Calculated properties

KMnS2O8 (space group P-1) | DFT-HSE06 | maximum magnitude of the atomic-sphere moment μ(Mn) 3.36 μ_B
ZrNi5P2 (space group Immm) | DFT-r2SCAN | Zr-4d N(E_F) per eV per Zr atom 0.73 | Ni-3d N(E_F) per eV per Ni atom 0.84 | P-3p N(E_F) per eV per P atom 0.36
ScZrFeNi (space group P4mm) | DFT-r2SCAN | ΔH_f -0.2 eV/atom
NH4ZnBP2O8 (space group P-1) | DFT-r2SCAN | band gap pressure coefficient 86.9 meV/GPa | calculated volume deformation potential of the band gap a_V -3.84 eV | calculated dE_g^dir/d ln V -4.27 eV | bulk modulus under hydrostatic loading 44.3 GPa
AgBiO2 (space group P21/m) | r²SCAN+rVV10 | elastic constant C44 13.2 GPa | elastic constant C55 19.2 GPa | elastic constant C66 9.1 GPa | elastic constant C15 1.4 GPa | elastic constant C25 -3.9 GPa | elastic constant C35 -15.9 GPa
Rh4ScB4 (space group P42/nmc) | DFT-r2SCAN | N(E_F) 0.48 per eV per atom
V2EuSr2O8 (space group R-3m) | DFT-r2SCAN | minimum V–O interatomic distance 1.69 Å | minimum Sr–O interatomic distance 2.39 Å | minimum Eu–O interatomic distance 2.58 Å
IrRhCaGe2 (space group I-4m2) | DFT-r2SCAN (remark: metallic, and in good metals electrons carry most of the heat) | bulk/shear modulus ratio 1.75 | compressional wave velocity 4.90 km/s | shear sound velocity 2.79 km/s | average sound velocity 3.10 km/s | Θ_D 353 K | minimum lattice thermal conductivity 0.85 W/(m K)
VRuSrO6 (space group P3) | DFT-r2SCAN | elastic constant C11 214 GPa | elastic constant C12 104 GPa | elastic constant C13 61.8 GPa | elastic constant C33 110 GPa | elastic constant C44 40.7 GPa | elastic constant C14 -3.7 GPa
gamma-NaAsSe2 (space group Pc) | r²SCAN+rVV10 shifted to the HSE06 gap | n (λ = 589 nm, E at 3° to c) 3.08 | refractive index along the b axis at 589 nm 3.12 | n (λ = 589 nm, E nearly ⊥ bc) 3.66
GaIr (space group C2/m) | DFT-r2SCAN | L* 76 | CIE 1976 a* coordinate 2 | b* 7 | C* value in CIELAB color space 7
Zn4KSb3O12 (space group R3) | r²SCAN shifted to the HSE06 gap | E_onset (direct absorption, α = 1/μm) 3.93 eV | calculated absorption onset relative to the band gap 0.23 eV | E_onset (direct absorption, α = 10/μm) 4.88 eV | α at 589 nm (direct transitions only) 0.00 per μm | ideal solar cell efficiency for a 0.5 μm thick absorber with direct absorption only 0.1 %
Pd2Y2Ca (space group P4/mbm) | DFT-r2SCAN | L* 77 | CIE 1976 a* coordinate 1 | b* 8 | C* value in CIELAB color space 8
NaAg2GeF8 (space group P2/m) | r²SCAN+rVV10 | minimum Ge–F interatomic distance 1.79 Å | minimum Ag–F interatomic distance 2.16 Å | minimum Na–F interatomic distance 2.16 Å
Al3Au4Zr (space group R-3m) | DFT-r2SCAN | calculated bandgap energy 0.0 eV
IrBa2F8 (space group C2/m) | DFT-r2SCAN | V/N 18 A^3/atom
CaAg7Ga5 (space group Imm2) | DFT-r2SCAN | reflectance at 450 nm 69 % | reflectance at 550 nm 75 % | reflectance at 633 nm 74 % | reflectance at 650 nm 74 %
SrPd3Au2 (space group P6/mmm) | DFT-r2SCAN | shear modulus G 45.4 GPa | Young's modulus 120 GPa | Poisson's ratio 0.32 | mass density 11.3 g/cm^3 | bulk modulus under hydrostatic loading 111 GPa | A^U 0.22
Ni2TeO3Cl2 (space group P21/m) | r²SCAN+U+rVV10 | largest sphere-integrated spin magnetic moment 1.67 μ_B | ΔE (lowest non-altermagnetic order minus lowest altermagnetic order) -17 meV per magnetic atom
tetragonal boropollucite CsSi2BO6 | DFT-r2SCAN | average Bader volume per Cs atom 34.5 Å^3 | average Bader volume per Si atom 2.7 Å^3 | average Bader volume per B atom 1.1 Å^3 | average Bader volume per O atom 16.1 Å^3
Cm2SiCl2 (space group P-3m1) | r²SCAN+rVV10 shifted to the HSE06 gap | calculated absorption onset relative to the band gap 0.23 eV | E_onset (direct absorption, α = 10/μm) 0.76 eV | α at 589 nm (direct transitions only) 18 per μm | ideal solar cell efficiency for a 0.5 μm thick absorber with direct absorption only 7.8 %
Pt5Co3 (space group Cmmm) | DFT-r2SCAN | ρλ along the worst axis 12.2 ×10⁻¹⁶ Ω m² | degree of spin polarization of the current 45 %
Co6Ge2C (space group P4/mmm) | DFT-r2SCAN | Co-3d N(E_F) per eV per Co atom 0.56 | Ge-4s N(E_F) per eV per Ge atom 0.052 | Ge-4p N(E_F) per eV per Ge atom 0.17 | C-2p N(E_F) per eV per C atom 0.077
Pd3PtSe8 (space group R-3m) | r²SCAN+rVV10 | Pd 4d PDOS per atom integrated over occupied states 8.7 | barycentre of the filled part of the Pd 4d band referenced to the Fermi energy -4.19 eV | Pt 5d PDOS per atom integrated over occupied states 8.4 | barycentre of the filled part of the Pt 5d band referenced to the Fermi energy -4.32 eV | Se 4p PDOS per atom integrated over occupied states 4.3 | barycentre of the filled part of the Se 4p band referenced to the Fermi energy -3.36 eV
LaBS3 (space group P21/m) | DFT-r2SCAN | average Bader volume per La atom 21.3 Å^3 | average Bader volume per B atom 4.3 Å^3 | average Bader volume per S atom 28.1 Å^3
U2BaRb2O7 (space group I4/mmm) | r²SCAN+U shifted to the HSE06 gap | E_onset (direct absorption, α = 1/μm) 5.12 eV | calculated absorption onset relative to the band gap 1.36 eV | E_onset (direct absorption, α = 10/μm) 5.43 eV | α at 589 nm (direct transitions only) 0.00 per μm | ideal solar cell efficiency for a 0.5 μm thick absorber with direct absorption only 0.1 %
La2Au6Si3 (space group P-62m) | DFT-r2SCAN | Bader partial charge averaged over La sites 1.70 e | Bader partial charge averaged over Au sites -0.85 e | Bader partial charge averaged over Si sites 0.57 e
CrNi2Ir2 (space group Immm) | DFT-r2SCAN | ΔH_f -0.1 eV/atom
IrRhLa (space group Imma) | DFT-r2SCAN | La 5d PDOS per atom integrated over occupied states 2.2 | barycentre of the filled part of the La 5d band referenced to the Fermi energy -2.86 eV | La 4f PDOS per atom integrated over occupied states 0.3 | barycentre of the filled part of the La 4f band referenced to the Fermi energy -1.91 eV | Rh 4d PDOS per atom integrated over occupied states 8.2 | barycentre of the filled part of the Rh 4d band referenced to the Fermi energy -2.40 eV
AgRu2Zr3 (space group P4/mmm) | DFT-r2SCAN | reflectance at 450 nm 46 % | reflectance at 550 nm 52 % | reflectance at 633 nm 55 % | reflectance at 650 nm 56 %
C14H12ClCoN11 (space group P21) | r²SCAN+rVV10 | modulus of the chlorine nuclear quadrupole coupling e²Qq/h 7.78 MHz | highest zero-field quadrupole resonance frequency of the Cl nuclei 4.14 MHz
In2Sr3N4 (space group C2/c) | DFT-r2SCAN | distance to the convex hull 110 meV atom⁻¹ | cohesive energy (E_coh) 3.79 eV/atom | mass density 5.69 g/cm^3